With hybrid DFT (HSE06), we obtain for trivalent Si center back-bonded to two Si atoms and one O atom near the interface of Si(001)/SiO2/Al2O3 (d = 0.5 Å into Si, interface 4: lower Si(001)/SiO2) (remark: one site in one model; this method failed its lab check; includes rebonding) a charge transition level above the Si VBM for +1 → 0, at the fixed geometry of the initial charge state of 0.83 eV, an E_relax after vertical transition (+1 → 0) of 0.41 eV, a charge transition level above the Si VBM for 0 → +1, at the fixed geometry of the initial charge state of -0.11 eV, an E_relax after vertical transition (0 → +1) of 0.54 eV and a configuration coordinate displacement ΔQ for the +1/0 transition of 3.8 amu^½ Å.
With hybrid DFT (HSE06), we obtain for interstitial H near the interface of Si3N4 on Si(001) (2.1 Å into the Si from interface 1, bonded to 1 Si at charge +1, bonded to 1 Si at charge -1) (remark: one site in one model; one charge is only metastable; this method missed its lab check) a charge transition level above the Si VBM for -1 → 0, at the fixed geometry of the initial charge state of 1.10 eV, an E_relax after vertical transition (-1 → 0) of 0.21 eV and a configuration coordinate displacement ΔQ for the 0/-1 transition of 2.0 amu^½ Å.
With hybrid DFT (HSE06), we obtain for a Si vacancy near the interface of SiO2 on Si(001) under 1.5% biaxial compression (7.7 Å into the Si from interface 1, at a site bonded to 4 Si) (remark: one site in one model; one charge is only metastable; this method missed its lab check) a charge transition level above the Si VBM for +1 → 0, at the fixed geometry of the initial charge state of 0.25 eV, an E_relax after vertical transition (+1 → 0) of 0.29 eV, a charge transition level above the Si VBM for 0 → +1, at the fixed geometry of the initial charge state of -0.30 eV, an E_relax after vertical transition (0 → +1) of 0.26 eV and a configuration coordinate displacement ΔQ for the +1/0 transition of 6.8 amu^½ Å.
With hybrid DFT (HSE06), we obtain for a Si dangling bond (backed by three Si, a centre of the Pb family) near the interface of Si4O5N2 on Si(001) (0.9 Å on the silicon side of interface no. 1) (remark: one site in one model; this method failed its lab check) a charge transition level above the Si VBM for 0 → -1, at the fixed geometry of the initial charge state of 1.32 eV, an E_relax after vertical transition (0 → -1) of 0.24 eV, a charge transition level above the Si VBM for -1 → 0, at the fixed geometry of the initial charge state of 0.64 eV, an E_relax after vertical transition (-1 → 0) of 0.43 eV and a configuration coordinate displacement ΔQ for the 0/-1 transition of 3.7 amu^½ Å.
With hybrid DFT (HSE06), we obtain for a Si dangling bond back-bonded to three Si atoms near the interface of a Si(001)/SiO2/Hf0.5Zr0.5O2 stack (distance from interface 1 0.6 Å, within Si, upper (001) face adjoining SiO2) (remark: one site in one model; this method failed its lab check) a charge transition level above the Si VBM for 0 → -1, at the fixed geometry of the initial charge state of 1.11 eV, an E_relax after vertical transition (0 → -1) of 0.29 eV, a charge transition level above the Si VBM for -1 → 0, at the fixed geometry of the initial charge state of 0.41 eV, an E_relax after vertical transition (-1 → 0) of 0.40 eV and a configuration coordinate displacement ΔQ for the 0/-1 transition of 2.9 amu^½ Å.
Calculations on V_O near the interfaces of a HfO2/SiO2 bilayer on Si(110) (Hf-coordinated site (CN = 3) in a-HfO2, d = 4.8 Å from interface 2, the first SiO2/HfO2 junction) with hybrid DFT (HSE06) (remark: one site in one model; one charge is only metastable; this method missed its lab check; includes rebonding) yield a charge transition level above the Si VBM for 0 → +1, at the fixed geometry of the initial charge state of 0.34 eV, an E_relax after vertical transition (0 → +1) of 0.90 eV and a configuration coordinate displacement ΔQ for the +1/0 transition of 11.6 amu^½ Å.
With hybrid DFT (HSE06), we obtain for oxygen vacancy near the interface of silicon (001) with HfO2 (depth 0.3 Å in a-HfO2 from interface 1, top Si(001) face/HfO2, site bound to 2 Si and 1 Hf) (remark: one site in one model; a metastable level; a lower structure may be missing; this method missed its lab check; includes rebonding) a charge transition level above the Si VBM for +2 → +1, at the fixed geometry of the initial charge state of 0.53 eV, an E_relax after vertical transition (+2 → +1) of 0.41 eV and a configuration coordinate displacement ΔQ for the +2/+1 transition of 4.9 amu^½ Å.
Calculations on nitrogen vacancy near the interface of silicon (001) with Si2N2O (within a-Si2N2O, 4.6 Å beyond interface 2, first shell of 3 Si) with hybrid DFT (HSE06) (remark: one site in one model; a metastable level; this method missed its lab check; includes rebonding) yield a charge transition level above the Si VBM for -1 → 0, at the fixed geometry of the initial charge state of -0.15 eV, an E_relax after vertical transition (-1 → 0) of 0.98 eV and a configuration coordinate displacement ΔQ for the 0/-1 transition of 7.1 amu^½ Å.
Calculations on oxygen vacancy near the interface of silicon (001) with Al2O3 (depth 1.4 Å in a-Al2O3 from interface 1, top Si(001) face/Al2O3, site bound to 1 Si and 2 Al) with hybrid DFT (HSE06) (remark: one site in one model; a lower structure may be missing; this method missed its lab check; includes rebonding) yield a charge transition level above the Si VBM for +2 → +1, at the fixed geometry of the initial charge state of 0.42 eV, an E_relax after vertical transition (+2 → +1) of 0.43 eV and a configuration coordinate displacement ΔQ for the +2/+1 transition of 5.5 amu^½ Å.